a-InZnO (In:Zn = 1:3), Zn atom (bonded to 4 O; 3.96 Å from the defect) at an O vacancy with one H 3.4 Å away (charge -1; as H on metal; the missing O was bonded to 4 Zn; the metals nearest to the vacant site are In at 1.8 Å, Zn at 1.9 Å, Zn at 1.9 Å, Zn at 2.7 Å and Zn at 3.1 Å) by LAK on r2SCAN geometries (remark: such values missed their lab check; a learned potential made the glass; it may ionize in a larger cell; metals trap two of the electrons, and in HSE06 such forms are almost never as stable as charge +1) → QCC C_Q for Zn-67 23.8 MHz
α-cristobalite SiO2(101) with 4.9 single silanols per nm², C atom (in C4H10InO3; bonded to 2 H, O and C) of the adsorbed product of the step O-InEt2* + O3 → O-InEt(OOOEt)* (earlier: InEt3 binds at O-H and loses Et as C2H6), coverage 0.61 per nm² by PBEsol ΔSCF on r2SCAN+rVV10 geometries (remark: its lab check passed, but had no case like this; the product may have lower forms) → C 1s BE (vs. E_vac of the adsorbate-free surface, one-point calibration to experiment) 291.82 eV
hydrogenated silicon-rich silicon nitride (SRN, a-SiN:H, H atomic fraction 13%) represented by Si52N56H16, reaction Si-H + H2 → Si-H + H2 of one molecule with one Si-H bond, minimum from a search over such bonds by r2SCAN+rVV10 (remark: barely checked against measurements; the glass is a bond-switching model; probably about 0.2 eV too low, to judge by coupled cluster on molecules) → TS energy (relative to the isolated molecule and bare glass) 1.80 eV
CH3CHCH2 on Si-terminated Mo5Si3(110) by rev-vdW-DF2 (remark: this method missed its lab check on binding energies) → ΔG_ads (harmonic approximation, 200 °C, 10 Pa) -0.05 eV, ΔG_ads (harmonic approximation, 300 °C, 10 Pa) 0.22 eV, ΔG_ads (harmonic approximation, 400 °C, 10 Pa) 0.49 eV
Al(CH3)2Cl + SiH(CH3)3 → AlH(CH3)2 + SiCl(CH3)3 TS (ligand exchange, gas phase), on the singlet surface by ωB97X-D3(BJ) → length of the developing silicon–chlorine bond 2.44 Å, Mayer bond order between the bond-forming Si and Cl atoms 0.53
NiAl (Pm-3m), randomly placed Sn atoms on Al sites, 25.0 per 100 lattice sites, or 50% of the Al sites by DFT (PBEsol) (remark: the lattice partly rebuilt itself on relaxing; a cell changed shape, which a film might not allow) → root-mean-square displacement of atoms from their ideal lattice positions 0.38 Å, maximum principal strain relative to the perfect crystal at equal volume, in any cell, ±2 percentage points 6.1 %
amorphous oxide with a metal composition of In:Ga:Zn = 1:2:1, Ga atom (bonded to 4 O; to 5 O without the defect; 2.33 Å from the defect) at an O vacancy (charge 0; the missing O was bonded to 1 In and 3 Ga; nearest metals Ga at 1.4 Å, In at 2.0 Å, Ga at 2.3 Å, Ga at 2.6 Å and Ga at 3.5 Å) by HSE06 on r2SCAN geometries (remark: such values missed their lab check; a learned potential made the glass) → C_Q (e²qQ/h) of ⁷¹Ga -8.0 MHz
alpha-gallium mononitride, (Ca_Ga + F_N) complex, charge state 0, total spin 1/2, approximate point group C1 by HSE06 hybrid DFT (remark: this charge is never the stable one) → total spin population on the Ca atoms 0.08 electrons, total spin population on the F atoms 0.11 electrons, total spin population on the Ga atoms 0.49 electrons, total spin population on the N atoms 0.32 electrons
Ge4SeS3 (P-1), La on Ge's site, an ordered alloy, on the 2i site with 3 S neighbours at a mean 2.44 Å by HSE06 hybrid DFT → closest lanthanum–sulfur distance, charge state +1 2.85 Å, off-center distance of the La dopant, charge state +1 0.56 Å
TaN (P-6m2), I trapped at a vacancy of N, I next to 6 Ta and 8 N, including the vacancy's formation, I taken from HI with release of H2, removed N referred to the pure element by r2SCAN meta-GGA (remark: not checked against measurements; the small cell strains the trapped impurity, raising its energy) → heat of solution without zero-point correction 12.88 eV, heat of solution with zero-point correction 12.93 eV
Mg substituting for Cu at the Σ5 (310)[001] symmetric tilt grain boundary in fcc Cu, one Mg atom per 0.20 nm² of boundary, pulled along its normal at 0 K with the lateral lattice held, 40-site bicrystal 3.6 Å across at its narrowest with boundaries 12 Å apart, strain counted from the clean bicrystal's length by r2SCAN meta-GGA → most-stretched Cu–Cu bond length at 0% strain 2.40 Å, largest interstitial hole radius at 0% strain, measured to the nearest atom centre 2.0 Å
gas-phase dissociative ionization e⁻ + SeCl(NMe2) → SeCl + NMe2⁺ (rearranged) + 2 e⁻ by CCSD(T)//ωB97X-D3(BJ) (remark: not checked against measurements) → reaction threshold energy from thermochemistry at 0 K 8.13 eV